Ge-Ge bond cleavage by H3PO4 in the germanium cluster model Ge(GeH3)(OH)2-GeH3 in water (3 additional explicit H₂O, etchant at 1 mol L⁻¹, alternative pathway (direct, no adduct) rather than the lowest found) was studied in ωB97M-V/C-PCM//B3LYP-D4 (remark: this method missed its lab check; ωB97M-V's barriers for Ge and SiGe are far above those from measured etch rates), where its maximum Gibbs energy rise from the reactants or any minimum to a later transition state at 25 °C equals 138.9 kJ mol⁻¹. the gas-phase dissociation Ir(SiH3)(CO)3⁻ → Ir(CO)3⁻ + SiH3 was studied in ωB97M-V//ωB97X-D3(BJ) (remark: not checked against measurements), where its ΔE_diss(0 K) equals 2.68 eV. the reaction CH3C(O)CC(CH3)O* → CH3CCC(CH3)O* + O* on Al/Ni-terminated NiAl(110) was studied in rev-vdW-DF2, where its carbon-oxygen distance in the activated complex (bond being broken) equals 1.81 angstrom, its magnitude of the imaginary vibrational wavenumber at the saddle point, slab kept rigid equals 381 cm^-1, its net Bader charge of the adsorbate at the transition state equals -2.32 e and its zero-point energy correction to the forward activation energy equals -0.09 eV. SiCl3I adsorbed on Ni/Si-terminated NiSi(111) was studied in rev-vdW-DF2 (remark: this method missed its lab check), where its E_ads (negative if bound) equals -0.57 eV and its reaction energy of formation from gaseous HCl, SiH4, HI and H2 equals -3.57 eV. An O atom (bonded to 3 In and 1 Ga; 3.98 Å from the defect) at interstitial H (charge -1; as H on metal; nearest metals Zn at 1.7 Å, In at 1.9 Å, Zn at 2.4 Å, In at 3.1 Å and Ga at 3.5 Å) in InGaZnO4 in the amorphous phase was studied in DFT (r2SCAN) (remark: not checked against measurements; a learned potential made the glass; usually not the lowest form at this charge; without the cell's charged background, about 0.2 eV higher per unit of positive charge; with the core hole its sign may differ), where its initial-state O 1s core-level binding energy shift relative to the O average in the defect-free film equals -0.32 eV and its O 1s binding energy shift without final-state effects, relative to the same atom in the absence of the defect equals -0.15 eV. hydrolytic cleavage of the gallium–phosphorus bond of the GaP model compound Ga(OH)2(H2O)-PH2 by H2O in an aqueous medium (1 further explicit water, in pure water, hydrolysis) was studied in ωB97M-V/SMD//B3LYP-D4 (remark: this method missed its lab check; includes the metal's uptake of water; the metal may hold too few waters), where its ΔG_RC relative to isolated reactants (T = 25 °C) equals 2.4 kJ mol⁻¹, its Gibbs energy of the first transition state relative to the separated reactants (3 H transfers, 25 °C) equals 75.2 kJ/mol, its G_rel of the intermediate (bond retained, no new ligand but H₂O on the metal, T = 25 °C, isolated reactants as zero) equals 21.2 kJ mol⁻¹, its Gibbs energy of the second transition state relative to the separated reactants (Ga-O forms and Ga-P breaks, 25 °C) equals 51.3 kJ/mol and its ΔG of the product complex vs. separated reactants (25 °C) equals 4.4 kJ mol⁻¹. ML GeSe (structure type: SnS) (at +4% strain along the armchair axis with the other axis held, uniform polarization reversal at fixed lattice, s is the path length over all atoms) was studied in r²SCAN+rVV10 (remark: not checked against measurements), where its cation off-centring along the armchair axis at path coordinate s = 0.22 Å equals 0.58 angstrom, its cation off-centring along the armchair axis at path coordinate s = 0.47 Å equals 0.42 angstrom, its cation off-centring along the armchair axis at path coordinate s = 0.7 Å equals 0.25 angstrom, its cation off-centring along the armchair axis at path coordinate s = 1.04 Å equals 0.06 angstrom and its cation off-centring along the armchair axis at path coordinate s = 1.37 Å equals 0.00 angstrom. Al_Zn in Zn2SnO4 (zinc orthostannate) [#91] (at the 4a Wyckoff position with 6 O nearest neighbours, average distance 2.13 Å) was studied in HSE06 + a hydrogenic model with r²SCAN's band mass (remark: the host's gap may be too narrow; this method missed its lab check), where its (+/0) donor level above the valence band equals 3.30 eV and its (+/0) donor level below the conduction band equals 0.03 eV. Within r²SCAN+rVV10, the reaction Ru(tmm)(CO)3 → Ru(tmm)(CO)2* + CO* (Ru(tmm)(CO)3 = tricarbonyl(trimethylenemethane)ruthenium) at a full inhibitor layer of iodoethane (bound by EtI → C2H5* + I*; 2.7 per nm²), less one molecule per cell, on bare Cu(111) surface (in-plane cell area 1.48 nm²) (remark: the inhibitors move aside, over an unknown barrier) is found to have a d(Ru–C) of the reacting pair at the TS of 2.45 angstrom and a d(C–Cu) of the reacting pair at the TS of 1.88 angstrom. the gas-phase abstraction Mo(PhEt)2 + H → Mo(cyclo[C(CHCH3)CHCHCHCHCH])(PhEt) + H2 (PhEt: ethylbenzene) was studied in r²SCAN-D4//ωB97X-D3(BJ) (remark: the same calculation in ωB97M-V missed its lab check on activation energies), where its ΔH‡ (298 K, doublet path, vs. separated reactants) equals -8.8 kJ mol⁻¹. gaseous SnMe2(OMe) (name: methoxodimethyltin) was studied in ωB97M-V without VV10//ωB97X-D3(BJ), where its permanent electric dipole moment equals 1.70 D. Within transition-state theory on optB88-vdW//r²SCAN+rVV10, the reaction F* + aniline → NHPh* + HF on TiN(111) capped with a complete F layer in place of the next N layer (surface cell area 0.93 nm², p = 10 Pa) (remark: r2SCAN+rVV10 missed its lab check on sticking probabilities) is found to have an E_a(from adsorbed state, 250 °C) in the Arrhenius rate law of 2.41 eV, a lg(k/s⁻¹) for the reaction starting from the adsorbed state, 250 °C of -11.9, a log10 of the rate constant of the reverse reaction in s⁻¹ at 250 °C of 1.5 and a base-10 logarithm of the reactive sticking coefficient, 250 °C of -23.3. aqueous [B(C2O4)(OH)2]⁻ (tetrahedral, singlet, ligand bound by 2 carboxyl O; ligand, in any protonation state: oxalate) was studied in ωB97M-V/SMD//B3LYP-D4 with 12 explicit outer waters, where its net intrinsic atomic orbital charge of the outer-sphere water molecules equals -0.15 e. The mean line of the regular As atoms inside the InAs in a stack of In-terminated InAs(001) capped with Al2O3 was studied in HSE06 ΔSCF (remark: one small model of the interface), where its E_B(As 3d, solid, from InAs VBM) − E_B(As 3d, AsH3 gas, from E_vac) equals -8.62 eV. Randomly distributed substitutional O on N sites in ZrN (zirconium nitride) [#225] (defect-to-lattice-site ratio 2.9:100, corresponding to 6% of the nitrogen positions) was studied in DFT (PBEsol), where its g(E_F), electronic density of states per atom at the Fermi level equals 0.31 states/(eV atom). Within HSE06 (relaxed in HSE06), F_O in amorphous In-Ga-Zn-O (In:Ga:Zn = 1:1:2) (E_F = E_C, referenced to ½F2 and ½O2, O site with neighbors Zn (1.93 Å), Zn (2.01 Å), In (2.08 Å) and Zn (2.11 Å) in the pristine host) (remark: a learned potential made the glass; not checked against measurements; one site in one model) is found to have an energy required to form the defect in charge state +1 of -0.88 eV and an energy required to form the defect in charge state -1 of -0.36 eV.